DFT results

CH3C(CH)OH adsorbed on Al/Cu-terminated η2-CuAl(001) (axes b < c < a) by optB88-vdW//rev-vdW-DF2 (remark: the same calculation in rev-vdW-DF2 missed its lab check; some starts fell apart, so it may be short-lived) => formation energy relative to CH4(g), H2O(g) and H2(g) 2.25 eV
near-interface In_Al in an a-Al2O3/a-InGaZn4O7 stack, 0.3 Å into the amorphous Al2O3 from interface 2, at a site bonded to 4 O, Fermi level at the VBM of amorphous InGaZn4O7, against tetragonal In and fcc Al by r²SCAN (remark: one site in one model; not checked against measurements) => ΔH_f (q = 0) 4.45 eV
SiH2CH3 adsorbed on the Si-terminated TaSi2(10-12) surface pre-covered by 6.5 I nm⁻², A = 1.53 nm² by RPBE//rev-vdW-DF2 (remark: the same calculation in rev-vdW-DF2 missed its lab check on clean surfaces; an adsorbed state may be short-lived; the search may have missed a lower arrangement of the layer) => formation energy relative to CH4(g), SiH4(g) and H2(g) 1.95 eV, adsorption energy relative to that on the clean surface (positive = destabilized) 1.99 eV
CH2C(O)CC(CH)O adsorbed on O-precovered Ir(211) with 3.7 O atoms per nm², A = 1.09 nm² by rev-vdW-DF2 (remark: this method missed its lab check on clean surfaces) => formation energy relative to CH4(g), H2O(g) and H2(g) 6.22 eV, adsorption energy relative to that on the clean surface (positive = destabilized) 1.21 eV